First-principles data

Zr2ZnGe in P21/m, No. 11 by r²SCAN -> volume 18.9 Å³ per atom
K3LiP2O7 in C2221, No. 20 by r²SCAN -> electron density of states mass 0.52 m_e, effective density of conduction states at 300 K 9.4e+18 per cm³, distance to the next conduction band 0.78 eV, hole mass 13 m_e, hole density of states mass 13 m_e, effective density of valence states at 300 K 1.2e+21 per cm³